First-principles data

| formula | symmetry | functional | remark | result |
|---|---|---|---|---|
| Sn2CuHf6 | P-62m | r²SCAN+rVV10 | - | V/N 20.7 Å³ per atom |
| cubic rubidium fluoride (100)/orthorhombic scandium(III) selenide (001), lattice match 2 | - | r²SCAN+rVV10 with HSE06 band edges | - | VBO (RbF relative to Sc2Se3) -4.37 eV; CBO (RbF relative to Sc2Se3) 2.12 eV |
| Co2YSi2 | I4/mmm | DFT (r2SCAN) | - | crystallographic density Dx 6.05 g/cm3; energy relative to competing phases -96 meV atom⁻¹; cohesive energy (E_coh) 5.34 eV/atom; density of states at the Fermi level 0.42 per eV per atom |
| FeIr on amorphous Al2O3 | - | DFT (r2SCAN) | a learned potential made the glass | vacuum WF of the gate electrode with the dielectric removed 4.66 eV; unrelaxed interfacial separation energy per unit area 1.67 J m⁻² |
| rhombohedral ZnPtF6(11-20)/titanium dioxide (100) [P42/mnm] interface | - | r²SCAN+rVV10 | - | W_sep 0.912 J m⁻²; shortest interatomic distance across the interface 1.89 Å; interface dipole 0.589 eV |
| hexagonal thulium(10-11)/cubic cesium hexafluorogermanate (111) interface, lattice match 4 | - | r²SCAN+rVV10 | this method failed a lab check: work of separation | W_sep 0.794 J m⁻² |
| F-43m GaSb(110) on Fm-3m Mg2Ge(110) | - | r²SCAN+rVV10 | - | W_sep 1.40 J m⁻²; shortest interatomic distance across the interface 2.54 Å; interface dipole 0.581 eV |
| potassium magnesium fluoride (110) (cubic perovskite structure)/cerium(001) interface | - | r²SCAN+rVV10 | this method failed a lab check: a work of adhesion's change between two substrates | W_sep 0.870 J m⁻²; work of adhesion Wad (at most 2γ_metal) 0.866 J m⁻²; contact angle (CA) 114 ° |